Simulation summary

- trigonal Ba₂CdZnO₂S₂ in #156, (112̄0) facet, t_film = 10.2 Å: PBEsol+D3(BJ) theoretical band gap 2.36 eV
- Ga4AlP2As3 in Imm2, Ge substituting for As (site 2 of 3), 1 in 15: r2SCAN (remark: doubtful) substitution energy 1.87 eV
- Ti3Ag in P4/nmm, (100) surface, 8.6 Å film: SCAN+rVV10 density of states within about 0.2 eV of the Fermi level 1.028 states/eV per atom
- Cu2ZnSnSe4 in I-42m, Mn substituting for Cu, 1 in 8: PBEsol substitution energy 0.33 eV
- MgHf2C in R3m, B substituting for C, 1 in 7: LDA density of states within about 0.4 eV of the Fermi level 0.669 states/eV per atom
- triclinic Bi₃Sb₃S₂Te₇ in #1, nanosheet, number of layers: 1: r2SCAN+D4 (remark: doubtful) ionization energy 5.33 eV
- SnZn2Sb2 in I4cm, (100) surface, 12.5 Å film: PBEsol density of states within about 0.2 eV of the Fermi level 0.327 states/eV per atom
- tetragonal FeRhPd in #129, (110) facet, t_film = 7.6 Å: LDA density of states within about 0.2 eV of the Fermi level 1.444 states/eV per atom, spin polarisation near the Fermi level -5.11 %, largest spin moment on one atom 2.901 μB
- HfZrS3Se in C2/m: r2SCAN+rVV10 theoretical band gap 1.04 eV
- trigonal In₃Ga₅Se₅S₃ in #156: PBEsol+D3(BJ) theoretical widest gap near the Fermi level 0.737 eV, theoretical gap between filled and empty levels 0.737 eV
- Y5Pd4Ga in P4/mmm: r2SCAN+SOC (remark: doubtful: it includes the strain energy of another functional's geometry) formation energy -0.87 eV per atom
- tetragonal TiNi₄ in #87: HSE06 bulk modulus 204 GPa
- tetragonal WO₃ in #130, point defect Pd_W, 1 in every 8 substituted: AM05 theoretical widest gap near the Fermi level 0.433 eV, theoretical gap between filled and empty levels 0.000 eV; vs experimental value: WO3 (P21/c): band gap = 2.8 eV (n-type)
- orthorhombic MoP₂ in #36, point defect Ni_Mo, 1 in every 12 substituted: r2SCAN substitution energy 2.22 eV
- trigonal Sn₂As₂Se₅ in #164: LDA theoretical gap between filled and empty levels 0.099 eV
- hexagonal RhIn₂ in #189, (101̄0) facet, t_film = 19.2 Å: N12 density of states within about 0.2 eV of the Fermi level 0.452 states/eV per atom